Simulation summary

Ta2SnMnO8 in C2/m, (100)-plane biaxial strain: +0.8% by DFT-PBEsol => volume per atom 14.5 Å³ per atom